DFT results

Calculations on the (110) surface of MoPt2Cu [P4/mmm] (3.9 Å film) with HSE06 (remark: doubtful: it includes the strain energy of another functional's geometry) yield a γ_surf of 2.31 J/m².
With LDA, we obtain for the (010) surface of AgCuAu2Sn2 [Cmme] (19.9 Å film) (remark: doubtful: it includes the strain energy of another functional's geometry) a γ_surf of 1.05 J/m².
Calculations on the hexagonal In3CuPd2La3(10-10) surface [P-62m] (film thickness 19.7 Å) with PBEsol yield a γ_surf of 1.22 J/m².
Calculations on the orthorhombic CdMg2S2Se(100) surface [Cmc21] (film thickness 12.3 Å) with MACE-MPA-0+D3(BJ) (machine-learned potential) yield a γ_surf of 0.71 J/m².
Calculations on the (100) surface of LaIrAl3 [I4mm] (6.4 Å film) with BLYP (remark: doubtful: it includes the strain energy of another functional's geometry) yield a γ_surf of 0.94 J/m².
With PBEsol+SOC, we obtain for the (110) surface of UNi2Sn [Fm-3m] (4.5 Å film) a γ_surf of 1.55 J/m².
With r2SCAN+rVV10, we obtain for the trigonal In5AgNi2Pd2(11-20) surface [P3m1] (film thickness 8.8 Å) a γ_surf of 1.24 J/m².
Calculations on the (10-10) surface of CoAl6Ge2 [P-62m] (5.7 Å film) with r2SCAN+rVV10 (remark: doubtful: it includes the strain energy of another functional's geometry) yield a γ_surf of 0.96 J/m².